We ran r2SCAN molecular dynamics on the recoil ejection of SiI from the surface of Si(100)-(2×1), with one H on each dimer atom, then modified (H replaced by I: 5.1 per nm²) (kick along the outward normal to the group SiI as a whole, which has 3 Si-Si bonds to the surface and whose Si lies 2.35 Å below the highest atom, 1.18 nm² cell at 0 K, one trajectory after a recoil of 28.13 eV) and found that its polar angle of the outgoing velocity as the Si comes free is 17 degrees, its lateral KE of the ejected Si as it comes clear is 0.14 eV, its E_kin of the slab at the instant the ejected Si clears the surface is 0.83 eV and its displacement of the most displaced slab atom as the silicon atom clears the surface is 0.46 Å.